With DFT-HSE06, we obtain for CaZn<sub>3</sub>Ga in I4mm, tetragonal a density of states within about 0.4 eV of the Fermi level of 0.351 states/eV per atom.